Simulation summary

formula & method & remark & conduction-band edge of the second layer above that of the first layer [eV] \\
\hline
AlP0.9375As0.0625–Mg0.5625Zn0.4375S heterointerface on a (110) AlP0.9375As0.0625 substrate & HSE06 + SOC & this method failed a lab check: barrier for electrons & 0.453 \\